Relaxed structures from a DFT study of an O vacancy near the interface of La-doped HfO2/SiO2 on Si(001)

They can include metastable forms and reference structures, such as a clean host or a free molecule. Learned potentials proposed many of the starting structures, and made any amorphous part.

A reaction's end (H6Hf29La4O127Si122, charge +2), relaxed in r2SCAN:
288
Lattice="10.8885 0 0 0 10.8885 0 -0.2157 0.2866 38.3443" pbc="T T T"
Si 7.338 1.504 0.153
Si 6.419 6.594 0.32
Si 3.56 9.478 0.29
Si 9.242 3.963 0.474
Si 4.294 4.345 0.515
Si 1.648 7.021 0.462
Si 9.946 10.038 0.496
Si 0.687 0.962 0.607
Si 5.528 2.63 1.504
Si 5.323 8.324 1.516
Si 8.007 5.508 1.704
Si 10.875 8.21 1.651
Si 2.506 0.043 1.769
Si 8.248 0.09 1.792
Si 10.758 2.782 1.819
Si 2.775 5.526 1.854
Si 4.038 1.418 2.941
Si 6.727 4.06 3.044
Si 9.442 6.878 2.987
Si 6.731 9.597 2.957
Si 1.316 4.148 3.08
Si 4.086 6.984 3.104
Si 9.443 1.484 3.245
Si 1.26 9.536 3.163
Si 5.369 0.061 4.35
Si 2.702 2.773 4.385
Si 5.404 5.508 4.392
Si 10.808 5.527 4.388
Si 8.088 8.238 4.358
Si 10.821 0.058 4.497
Si 8.055 2.82 4.527
Si 2.671 8.236 4.494
Si 1.341 1.425 5.795
Si 6.689 1.41 5.797
Si 4.018 4.165 5.756
Si 9.472 4.188 5.803
Si 1.281 6.858 5.793
Si 6.775 6.859 5.762
Si 4.043 9.62 5.79
Si 9.428 9.58 5.782
Si 8.084 0.055 7.135
Si 5.353 2.805 7.143
Si 10.838 2.803 7.13
Si 2.652 5.497 7.135
Si 5.4 8.229 7.121
Si 10.814 8.242 7.139
Si 2.689 0.073 7.17
Si 8.124 5.536 7.17
Si 9.456 1.43 8.478
Si 4.016 1.452 8.531
Si 1.303 4.15 8.509
Si 6.741 4.155 8.5
Si 4.026 6.869 8.482
Si 9.479 6.898 8.526
Si 1.303 9.593 8.509
Si 6.745 9.592 8.506
Si -0.044 0.107 9.85
Si 5.408 0.096 9.857
Si 2.636 2.79 9.885
Si 8.078 2.764 9.857
Si -0.038 5.532 9.859
Si 5.383 5.521 9.863
Si 2.669 8.214 9.863
Si 8.107 8.25 9.874
Si 9.474 4.137 11.148
Si 4.016 4.144 11.214
Si 6.751 6.881 11.231
Si 4.045 9.615 11.173
Si 9.47 9.651 11.189
Si 6.716 1.441 11.296
Si 1.289 1.45 11.28
Si 1.329 6.849 11.264
Si 8.117 5.441 12.513
Si -0.05 8.297 12.515
Si 8.145 0.096 12.614
Si 10.779 2.852 12.605
Si 2.687 5.436 12.637
Si 5.397 8.292 12.558
Si 2.724 10.958 12.566
Si 5.29 2.799 12.657
Si 9.496 6.849 13.772
Si 6.723 4.162 13.942
Si 4.067 6.886 13.886
Si 1.329 9.64 13.891
Si 9.444 1.509 14.012
Si 6.771 9.632 13.964
Si 3.929 1.429 14.105
Si 1.303 4.076 14.072
Si 0.336 0.478 15.111
Si 0.24 5.868 15.14
Si 7.939 7.939 15.102
Si 5.653 5.805 15.227
Si 2.502 8.047 15.159
Si 5.636 0.321 15.311
Si 7.802 2.617 15.345
Si 2.007 2.189 15.407
O 1.362 6.964 15.633
O 6.813 6.9 15.706
O 6.719 1.461 15.818
O 8.863 8.432 16.384
H 5.046 5.246 16.465
H -0.05 10.89 16.46
O 10.458 5.463 16.591
O 3.207 8.557 16.565
O 8.293 3.387 16.731
O 5.057 10.503 16.688
O 2.065 2.365 17.099
Si 3.814 9.782 17.398
O 2.638 10.808 17.753
Si 8.893 8.382 17.968
Si 10.517 5.713 18.149
Si 8.174 4.004 18.202
Si 1.94 1.268 18.296
O 7.249 5.335 18.311
O 9.408 9.802 18.509
O 9.895 7.188 18.592
O 7.433 8.017 18.563
O 0.39 0.884 18.678
O 9.624 4.515 18.798
O 1.102 5.682 18.833
O 4.351 9.202 18.845
O 5.215 6.697 19.148
O 7.576 2.883 19.189
Si 6.845 6.63 19.19
Si 10.314 10.743 19.459
O 2.631 1.713 19.707
Si 4.314 7.87 19.781
O 5.813 0.988 19.918
O 3.224 4.709 20.144
Si 2.078 5.829 20.095
O 2.826 7.265 20.102
Si 6.608 2.312 20.326
O 0.331 9.62 20.28
O 9.396 0.634 20.513
O 5.575 3.547 20.731
O 7.376 6.608 20.729
O 2.895 9.945 20.929
O 5.145 8.469 21.069
Hf 4.811 10.602 21.055
O 0.566 3.002 21.236
Si 4.247 4.281 21.324
H 9.608 4.872 21.304
O 1.029 5.627 21.42
La 9.961 7.546 21.413
Si 1.426 9.796 21.509
Hf 2.191 1.867 21.628
O 7.489 2.158 21.703
O 8.536 9.226 21.696
Si 0.037 4.363 21.784
O 4.933 5.507 22.146
Hf 8.406 0.34 22.182
O 1.109 0.289 22.318
O 3.992 0.984 22.325
Hf 6.83 8.313 22.342
O 3.363 3.428 22.362
O 1.051 8.532 22.399
O 6.365 10.425 22.358
La 7.196 4.566 22.611
O 7.903 6.78 23.09
H 10.249 3.002 23.344
O 10.432 3.968 23.39
O 9.7 0.759 23.575
O 2.704 6.894 23.569
O 10.247 7.296 23.712
O 5.357 8.12 23.833
Hf 4.499 6.387 23.944
O 1.958 2.031 23.951
O 5.714 2.794 24.004
Hf 4.007 1.809 24.219
O 7.604 9.12 24.31
Hf 1.17 7.789 24.398
O 6.291 5.275 24.54
Hf 0.582 0.775 24.633
O 1.403 9.829 24.903
Hf 8.661 7.463 24.957
O 4.263 10.851 24.963
O 0.947 5.814 25.226
Hf 5.882 9.701 25.275
O 9.051 5.51 25.634
O 10.387 2.195 25.72
Hf 10.686 4.244 25.655
Hf 5.964 3.741 25.828
O 4.16 5.763 25.83
O 4.224 2.667 26.184
O 9.856 8.466 26.194
O 7.66 2.934 26.339
O 2.177 7.83 26.284
O 4.721 8.631 26.513
O 1.906 0.849 26.57
Hf 2.747 9.797 26.565
O 6.7 10.813 26.687
Hf 2.306 5.858 26.793
O 7.397 7.447 26.783
O 1.481 3.93 26.856
O 6.334 5.067 27.377
Hf 5.371 6.865 27.361
Hf 9.097 1.965 27.454
O 9.848 4.095 27.562
Hf 8.314 5.521 27.596
O 9.662 10.917 27.691
Hf 3.17 1.944 27.813
O 4.04 10.857 27.902
Hf 8.965 8.847 27.953
O 3.785 5.91 28.265
O 1.664 9.555 28.348
O 1.026 6.087 28.369
Hf 6.106 0.332 28.549
O 9.245 6.895 28.652
O 10.699 2.125 28.798
O 7.582 1.804 28.921
Hf 0.664 4.023 28.885
O 4.99 2.094 29.03
O 2.507 3.35 29.149
O 7.409 9.627 29.071
Hf 0.307 11.047 29.187
O 5.735 7.252 29.27
O 2.228 0.889 29.518
O 8.026 4.688 29.454
O 10.293 9.174 29.468
Hf 1.058 7.724 29.663
O 3.133 7.974 29.734
Hf 3.189 9.996 29.963
O 5.201 10.191 30.127
Hf 6.693 3.317 30.166
Hf 4.079 6.168 30.235
O 5.09 4.439 30.493
O -0.108 4.632 30.681
Hf 6.442 8.632 30.656
O 2.13 5.732 30.798
Hf 9.056 5.878 30.903
O 8.061 7.584 30.9
O 10.686 7.153 31.038
O 1.469 9.258 31.122
O -0.127 0.523 31.167
La 3.566 2.322 31.162
O 6.095 1.999 31.634
O 1.154 2.888 31.709
O 5.048 7.444 31.712
Si 1.324 4.661 31.826
O 3.301 10.887 31.828
O 7.82 4.251 31.863
La 9.716 8.967 32.023
Si 0.025 1.782 32.188
O 9.416 2.337 32.285
O 2.916 4.29 32.535
O 7.215 9.579 32.452
O 9.233 6.512 32.953
Si 8.459 3.365 33.084
Hf 2.255 9.7 33.067
O 0.638 5.222 33.161
Si 6.003 1.949 33.27
Si 4.583 7.431 33.295
O 3.049 7.921 33.314
O 4.795 3.026 33.572
O 0.517 1.323 33.675
O 4.765 5.856 33.697
O 5.722 0.441 33.772
Si 3.952 4.441 33.781
O 0.272 9.728 33.84
O 7.355 2.527 33.908
Si 10.13 5.587 33.913
Si 6.445 9.853 33.879
O 9.308 4.202 34.144
O 5.46 8.557 34.068
O 3.029 10.645 34.601
Si 0.02 11.082 34.773
O 9.392 0.525 35.215
O 3.251 4.441 35.195
O 7.374 9.887 35.205
O 10.494 6.187 35.346
Si 2.605 0.397 36.013
O 2.732 2.013 35.978
O 0.982 10.985 36.06
Si 8.228 10.821 36.24
Si 2.491 3.569 36.324
O 0.949 4.069 36.31
Si 0.098 5.41 36.688
O 7.237 0.982 37.011
O 3.466 10.631 37.22
O 9.055 9.97 37.342
H 6.843 7.396 37.425
O 9.693 4.984 37.525
O 0.981 6.483 37.477
H 0.832 1.799 37.634
O 3.164 3.91 37.724
O 8.031 3.109 38.189
O 5.087 5.746 38.184
O 2.415 8.48 38.22

A reaction's end (H6Hf29La4O127Si122, charge +2), relaxed in r2SCAN:
288
Lattice="10.8885 0 0 0 10.8885 0 -0.2157 0.2866 38.3443" pbc="T T T"
Si 7.342 1.512 0.114
Si 3.549 9.501 0.246
Si 6.429 6.624 0.298
Si 9.249 3.989 0.44
Si 1.631 7.027 0.422
Si 4.285 4.37 0.475
Si 9.926 10.054 0.461
Si 0.677 0.98 0.569
Si 5.522 2.648 1.491
Si 5.314 8.346 1.505
Si 10.865 8.233 1.637
Si 2.494 0.063 1.745
Si 8.012 5.529 1.691
Si 8.239 0.106 1.787
Si 10.756 2.795 1.803
Si 2.763 5.541 1.839
Si 4.031 1.431 2.917
Si 6.724 9.612 2.944
Si 6.727 4.074 3.018
Si 9.442 6.894 2.973
Si 1.313 4.159 3.062
Si 4.08 6.996 3.079
Si 1.259 9.552 3.138
Si 9.44 1.499 3.223
Si 5.362 0.077 4.344
Si 2.699 2.782 4.378
Si 5.403 5.519 4.386
Si 10.806 5.539 4.383
Si 8.087 8.254 4.354
Si 10.82 0.07 4.493
Si 8.052 2.834 4.522
Si 2.666 8.25 4.486
Si 4.017 4.174 5.743
Si 1.337 1.437 5.785
Si 6.685 1.423 5.785
Si 9.467 4.2 5.794
Si 1.28 6.871 5.782
Si 6.772 6.873 5.751
Si 4.037 9.632 5.78
Si 9.428 9.592 5.773
Si 8.08 0.068 7.138
Si 5.351 2.815 7.149
Si 10.834 2.812 7.135
Si 2.652 5.509 7.135
Si 5.397 8.241 7.123
Si 10.814 8.251 7.145
Si 2.684 0.083 7.175
Si 8.12 5.548 7.174
Si 9.454 1.436 8.478
Si 4.013 1.461 8.531
Si 1.302 4.16 8.503
Si 6.74 4.163 8.5
Si 4.027 6.877 8.479
Si 9.478 6.907 8.528
Si 1.303 9.601 8.512
Si 6.742 9.602 8.504
Si -0.049 0.11 9.866
Si 5.407 0.103 9.87
Si 2.633 2.801 9.896
Si 8.077 2.772 9.87
Si -0.037 5.536 9.871
Si 5.381 5.527 9.877
Si 2.675 8.222 9.876
Si 8.105 8.261 9.885
Si 4.016 4.146 11.223
Si 9.479 4.136 11.156
Si 6.753 6.887 11.236
Si 4.049 9.623 11.186
Si 9.462 9.657 11.204
Si 6.714 1.448 11.305
Si 1.283 1.459 11.284
Si 1.34 6.849 11.267
Si 8.115 5.438 12.528
Si -0.052 8.287 12.524
Si 8.143 0.111 12.646
Si 10.779 2.856 12.633
Si 5.408 8.301 12.581
Si 2.72 10.969 12.579
Si 5.281 2.799 12.684
Si 2.695 5.438 12.665
Si 9.517 6.823 13.775
Si 4.078 6.894 13.9
Si 1.312 9.649 13.879
Si 9.437 1.526 14.046
Si 6.719 4.163 13.952
Si 6.783 9.634 13.988
Si 3.917 1.43 14.127
Si 1.316 4.067 14.091
Si 0.321 0.464 15.137
Si 7.999 7.948 15.118
Si 0.25 5.851 15.193
Si 2.5 8.072 15.159
Si 5.627 0.314 15.35
Si 5.676 5.821 15.253
Si 7.788 2.643 15.409
Si 1.988 2.176 15.466
O 1.369 6.975 15.59
O 6.861 6.898 15.66
O 6.708 1.464 15.803
O 8.997 8.431 16.326
H 5.082 5.275 16.497
O 3.185 8.619 16.525
H -0.082 10.848 16.466
O 10.532 5.418 16.633
O 5.035 10.514 16.699
O 8.228 3.428 16.768
O 2.023 2.364 17.122
Si 3.79 9.799 17.445
O 2.626 10.847 17.755
Si 8.932 8.352 17.936
Si 10.549 5.655 18.219
Si 8.141 3.976 18.3
O 7.405 7.983 18.284
Si 1.891 1.272 18.364
O 7.245 5.322 18.423
O 9.414 9.764 18.514
O 0.332 0.863 18.646
O 9.897 7.143 18.566
O 9.628 4.453 18.799
O 4.328 9.154 18.819
O 1.125 5.624 18.897
O 7.56 2.784 19.199
O 5.221 6.723 19.154
Si 6.848 6.72 19.163
Si 10.291 10.723 19.498
O 2.55 1.734 19.755
Si 4.294 7.867 19.822
O 5.972 0.829 20.079
O 2.819 7.245 20.109
Si 2.068 5.802 20.217
O 3.233 4.701 20.32
O 0.356 9.628 20.279
Si 6.63 2.267 20.423
O 9.363 0.596 20.544
O 5.454 3.367 20.635
O 7.443 6.978 20.63
H 7.654 4.709 20.904
O 2.933 9.942 20.906
H 8.413 4.623 20.993
O 5.132 8.467 21.099
Hf 4.828 10.583 21.224
O 0.6 3.143 21.304
Si 4.362 4.251 21.416
O 1.008 5.7 21.49
La 9.971 7.492 21.469
Si 1.463 9.823 21.501
Hf 2.142 2.005 21.707
O 8.485 9.207 21.745
O 7.486 2.147 21.816
Si -0.113 4.443 21.912
Hf 8.363 0.275 22.235
O 5.153 5.442 22.17
O 1.127 0.331 22.286
Hf 6.852 8.167 22.34
O 3.959 1.013 22.36
O 1.139 8.547 22.393
O 3.481 3.449 22.53
O 6.286 10.356 22.653
O 7.94 6.65 23.096
La 7.755 4.245 23.338
O 10.434 4.11 23.485
O 9.648 0.531 23.633
O 2.775 6.789 23.586
O 10.281 7.416 23.749
O 5.37 8.013 23.834
Hf 4.579 6.254 23.931
O 1.927 2.048 23.985
Hf 3.997 1.851 24.229
O 5.78 2.757 24.207
Hf 1.26 7.781 24.359
O 7.622 9.006 24.373
Hf 0.532 0.756 24.604
O 6.335 5.27 24.768
O 1.391 9.824 24.897
Hf 8.703 7.425 24.974
O 4.131 10.847 24.956
Hf 5.862 9.75 25.102
O 0.931 5.876 25.279
Hf -0.128 4.203 25.521
O 9.036 5.403 25.513
O 10.326 2.134 25.709
O 4.181 5.629 25.863
Hf 5.803 3.778 26.015
O 4.094 2.651 26.198
O 2.283 7.84 26.248
O 9.858 8.386 26.292
O 7.644 3.146 26.453
O 4.819 8.669 26.465
Hf 2.768 9.818 26.513
O 6.602 10.929 26.529
O 1.79 0.813 26.635
O 1.544 3.895 26.825
Hf 2.32 5.857 26.779
O 7.441 7.293 26.82
Hf 5.399 6.897 27.34
Hf 9.113 1.97 27.429
O 9.91 4.078 27.465
Hf 8.265 5.365 27.504
O 6.249 5.032 27.593
O 9.624 10.897 27.706
Hf 3.044 1.962 27.799
O 3.991 10.878 27.896
Hf 8.96 8.712 28.005
O 3.771 6.004 28.267
Hf 6.08 0.339 28.427
O 1.039 6.097 28.357
O 1.68 9.523 28.364
O 9.208 6.723 28.683
O 10.678 2.121 28.781
Hf 0.619 4.044 28.824
O 7.542 1.757 28.867
O 7.347 9.601 28.937
O 4.972 2.133 28.969
Hf 0.285 11.017 29.12
O 2.463 3.384 29.165
O 5.728 7.292 29.257
O 8.114 4.535 29.395
O 2.194 0.906 29.526
O 10.303 9.129 29.465
Hf 1.125 7.706 29.671
O 3.176 8.023 29.811
Hf 3.206 10.036 29.92
Hf 6.658 3.296 30.066
O 5.212 10.243 30.088
Hf 4.109 6.19 30.221
O 5.081 4.447 30.482
Hf 6.441 8.677 30.601
O -0.083 4.639 30.657
O 2.143 5.804 30.803
Hf 9.049 5.894 30.766
O 8.075 7.638 30.834
O 10.69 7.132 30.994
O -0.133 0.53 31.131
La 3.558 2.347 31.11
O 1.446 9.248 31.158
O 6.088 2.02 31.594
O 1.166 2.906 31.72
O 5.103 7.458 31.709
O 7.806 4.311 31.811
Si 1.322 4.692 31.782
O 3.313 10.892 31.813
La 9.747 8.95 31.976
Si 0.02 1.798 32.135
O 9.421 2.382 32.236
O 7.224 9.614 32.424
O 2.929 4.325 32.503
O 9.238 6.578 32.908
Si 8.454 3.421 33.008
Hf 2.259 9.697 33.013
O 0.649 5.252 33.136
Si 6.015 1.982 33.221
Si 4.615 7.454 33.273
O 3.08 7.938 33.311
O 0.489 1.341 33.647
O 4.806 3.051 33.567
Si 3.969 4.468 33.734
O 4.785 5.881 33.706
O 5.744 0.48 33.763
Si 10.123 5.629 33.837
Si 6.449 9.883 33.833
O 7.369 2.566 33.855
O 0.283 9.73 33.855
O 9.297 4.25 34.092
O 5.478 8.585 34.066
O 3.043 10.668 34.577
Si 0.031 11.096 34.737
O 9.413 0.546 35.241
O 3.251 4.464 35.158
O 7.368 9.909 35.188
O 10.488 6.2 35.305
Si 2.608 0.417 35.962
O 2.752 2.033 36.003
O 0.986 11.029 36.05
Si 8.23 10.83 36.196
Si 2.501 3.594 36.272
O 0.952 4.077 36.312
Si 0.091 5.422 36.622
O 7.247 0.994 37.008
O 3.458 10.651 37.206
O 9.017 9.971 37.345
H 6.85 7.429 37.408
O 9.697 5.003 37.504
O 0.959 6.493 37.457
H 0.821 1.834 37.607
O 3.165 3.952 37.692
O 8.019 3.133 38.204
O 5.096 5.773 38.194
O 2.414 8.486 38.226

A reaction's end (H6Hf29La4O127Si122, charge +2), relaxed in r2SCAN:
288
Lattice="10.8885 0 0 0 10.8885 0 -0.2157 0.2866 38.3443" pbc="T T T"
Si 7.333 1.518 0.155
Si 6.414 6.618 0.333
Si 3.551 9.491 0.302
Si 9.235 3.982 0.475
Si 4.289 4.366 0.517
Si 1.634 7.035 0.465
Si 9.938 10.054 0.508
Si 0.676 0.978 0.616
Si 5.519 2.647 1.509
Si 5.311 8.342 1.531
Si 8.001 5.526 1.711
Si 10.867 8.226 1.662
Si 2.495 0.059 1.779
Si 8.237 0.108 1.8
Si 10.746 2.801 1.825
Si 2.764 5.541 1.857
Si 4.026 1.439 2.948
Si 9.43 6.898 2.998
Si 6.718 9.618 2.968
Si 6.716 4.079 3.051
Si 1.304 4.167 3.087
Si 4.07 7 3.113
Si 1.248 9.556 3.175
Si 9.43 1.505 3.253
Si 5.356 0.083 4.36
Si 2.688 2.793 4.394
Si 5.39 5.526 4.401
Si 10.796 5.547 4.397
Si 8.075 8.258 4.368
Si 10.806 0.079 4.508
Si 8.042 2.84 4.537
Si 2.658 8.254 4.507
Si 1.326 1.447 5.806
Si 6.674 1.431 5.809
Si 4.003 4.186 5.766
Si 9.458 4.21 5.813
Si 1.265 6.878 5.806
Si 6.76 6.881 5.772
Si 4.03 9.641 5.801
Si 9.412 9.601 5.793
Si 8.066 0.075 7.148
Si 10.825 2.826 7.143
Si 2.636 5.517 7.148
Si 5.386 8.251 7.134
Si 2.675 0.096 7.18
Si 5.336 2.825 7.155
Si 8.109 5.558 7.18
Si 10.797 8.263 7.152
Si 3.998 1.475 8.547
Si 9.439 1.453 8.487
Si 1.288 4.172 8.527
Si 6.723 4.178 8.509
Si 4.008 6.893 8.493
Si 9.46 6.922 8.541
Si 1.288 9.617 8.518
Si 6.727 9.615 8.524
Si 5.388 0.119 9.876
Si 10.83 0.132 9.857
Si 2.62 2.812 9.908
Si 8.058 2.786 9.864
Si 5.364 5.543 9.872
Si -0.056 5.557 9.874
Si 2.652 8.24 9.875
Si 8.089 8.273 9.894
Si 4.003 4.169 11.234
Si 9.453 4.156 11.156
Si 6.724 6.9 11.244
Si 4.02 9.642 11.195
Si 9.458 9.681 11.198
Si 1.267 1.469 11.299
Si 6.697 1.469 11.31
Si 1.313 6.878 11.278
Si 8.091 5.456 12.519
Si -0.062 8.332 12.529
Si 8.133 0.126 12.621
Si 10.755 2.875 12.617
Si 5.368 8.311 12.574
Si 2.696 10.98 12.597
Si 5.275 2.825 12.683
Si 2.669 5.466 12.652
Si 9.472 6.876 13.755
Si 4.036 6.915 13.919
Si 1.304 9.662 13.938
Si 9.422 1.537 14.034
Si 6.711 4.188 13.973
Si 6.759 9.655 13.956
Si 3.9 1.461 14.129
Si 1.28 4.106 14.075
Si 0.313 0.516 15.143
Si 0.197 5.888 15.131
Si 7.924 7.961 15.096
Si 5.635 5.835 15.245
Si 2.465 8.057 15.213
Si 5.62 0.335 15.296
Si 1.969 2.234 15.43
Si 7.779 2.632 15.381
O 6.792 6.937 15.716
O 1.314 6.975 15.673
O 6.693 1.47 15.822
O 8.877 8.437 16.362
H 5.032 5.275 16.484
O 10.35 5.451 16.546
H -0.069 10.974 16.509
O 3.172 8.565 16.629
O 5.064 10.48 16.663
O 8.24 3.344 16.812
O 1.975 2.434 17.124
Si 3.79 9.841 17.384
O 2.631 10.901 17.654
Si 8.933 8.402 17.946
Si 10.491 5.713 18.1
Si 8.127 4.041 18.244
Si 1.968 1.326 18.32
O 7.233 5.395 18.27
O 9.481 9.826 18.436
O 9.906 7.19 18.57
O 7.471 8.08 18.559
O 1.127 5.672 18.651
O 9.591 4.551 18.819
O 0.482 0.845 18.855
O 4.29 9.36 18.892
O 5.205 6.832 18.985
Si 6.823 6.7 19.13
O 7.492 3.017 19.321
Si 10.331 10.68 19.502
O 2.75 1.776 19.67
Si 4.288 7.936 19.691
O 5.846 0.923 19.881
O 3.372 4.832 19.912
Si 2.128 5.865 19.879
O 2.784 7.352 19.911
O 0.269 9.479 20.321
Si 6.55 2.268 20.38
O 9.373 0.546 20.535
O 7.25 6.628 20.695
O 5.4 3.387 20.85
H 9.377 4.427 21.001
O 2.741 10.24 20.999
Hf 4.804 10.614 21.045
O 5.025 8.472 21.052
Si 4.143 4.327 21.232
O 1.21 5.57 21.237
O 0.708 2.904 21.374
La 9.939 7.331 21.486
Hf 2.156 1.533 21.582
Si 1.329 9.686 21.561
O 7.414 2.053 21.749
H 9.564 4.477 21.728
O 8.498 9.079 21.677
Hf 8.359 0.196 22.183
O 2.916 3.719 22.186
Si 1.242 4.184 22.164
O 4.853 5.453 22.161
O 4.074 1.147 22.291
Hf 6.778 8.183 22.305
O 6.326 10.332 22.327
O 1.212 8.357 22.397
O 0.869 11.03 22.377
La 7.079 4.413 22.686
O 7.914 6.651 23.033
O 0.42 4.353 23.516
O 9.533 0.447 23.692
O 10.217 7.381 23.714
O 2.008 1.855 23.84
O 2.554 6.547 23.763
O 5.244 8.036 23.785
O 5.525 2.845 23.994
Hf 4.436 6.292 24.002
Hf 3.952 1.655 24.341
O 7.526 8.949 24.267
Hf 1.136 7.759 24.483
Hf 0.467 0.703 24.551
O 6.253 5.26 24.568
Hf 8.627 7.353 24.945
O 1.323 9.801 24.946
O 4.233 10.68 24.946
Hf 5.889 9.576 25.296
Hf 10.74 4.259 25.487
O 8.965 5.365 25.514
O 10.381 2.155 25.649
O 0.666 6.076 25.61
Hf 5.909 3.715 25.864
O 4.186 5.641 25.908
O 4.245 2.556 26.224
O 9.798 8.405 26.183
O 7.596 2.841 26.282
O 2.315 7.839 26.258
O 1.976 0.85 26.525
O 4.791 8.551 26.576
Hf 2.759 9.794 26.58
O 6.674 10.782 26.637
O 1.508 3.944 26.748
Hf 2.303 5.862 26.831
O 7.407 7.342 26.782
Hf 9.112 1.927 27.364
O 6.352 4.977 27.434
Hf 5.393 6.787 27.417
O 9.852 4.033 27.477
Hf 8.344 5.442 27.561
O 9.667 10.87 27.677
Hf 3.158 1.907 27.849
O 4.049 10.814 27.917
Hf 8.986 8.78 27.964
O 3.779 5.905 28.321
O 1.069 6.06 28.427
O 1.674 9.533 28.356
Hf 6.126 0.303 28.521
O 9.26 6.813 28.65
O 10.699 2.079 28.75
Hf 0.62 3.991 28.811
O 7.582 1.775 28.873
O 4.985 2.064 29.038
O 7.402 9.58 29.025
O 2.469 3.349 29.122
Hf 0.293 11.011 29.19
O 5.768 7.197 29.314
O 8.073 4.626 29.432
O 2.222 0.868 29.52
O 10.305 9.129 29.475
Hf 1.108 7.689 29.716
O 3.182 7.98 29.762
Hf 3.214 9.989 29.97
Hf 6.702 3.286 30.134
O 5.23 10.185 30.13
Hf 4.099 6.155 30.285
O 5.103 4.414 30.488
O -0.066 4.611 30.632
Hf 6.457 8.618 30.658
O 2.14 5.805 30.853
Hf 9.069 5.86 30.867
O 8.085 7.575 30.879
O 10.693 7.122 31.051
O 1.483 9.241 31.145
O -0.125 0.512 31.167
La 3.572 2.315 31.162
O 6.107 1.986 31.621
O 1.169 2.876 31.714
O 5.072 7.449 31.739
O 7.831 4.245 31.843
Si 1.327 4.659 31.802
O 3.316 10.883 31.833
La 9.729 8.928 32.047
Si 0.036 1.774 32.185
O 9.432 2.341 32.282
O 2.932 4.291 32.508
O 7.23 9.555 32.46
O 9.231 6.506 32.944
Si 8.462 3.364 33.071
O 0.624 5.19 33.141
Hf 2.268 9.702 33.079
Si 6.011 1.939 33.255
Si 4.598 7.431 33.318
O 3.067 7.927 33.34
O 4.797 3.015 33.559
O 0.525 1.311 33.674
O 4.77 5.848 33.7
O 5.734 0.431 33.761
Si 3.956 4.432 33.768
O 7.359 2.522 33.894
Si 10.126 5.576 33.901
O 0.284 9.719 33.857
Si 6.459 9.845 33.884
O 9.293 4.202 34.146
O 5.479 8.549 34.096
O 3.039 10.657 34.611
Si 0.028 11.079 34.779
O 9.402 0.53 35.224
O 3.237 4.431 35.172
O 7.385 9.895 35.212
O 10.501 6.184 35.331
Si 2.609 0.404 36.023
O 2.731 2.02 35.996
O 0.987 10.989 36.07
Si 8.234 10.833 36.246
Si 2.489 3.579 36.323
O 0.947 4.079 36.322
Si 0.093 5.422 36.685
O 7.242 0.997 37.014
O 3.468 10.641 37.233
H 6.837 7.426 37.44
O 9.053 9.983 37.355
O 9.685 4.998 37.522
O 0.964 6.504 37.477
H 0.817 1.811 37.639
O 3.171 3.939 37.713
O 8.02 3.128 38.196
O 5.084 5.77 38.195
O 2.404 8.495 38.23
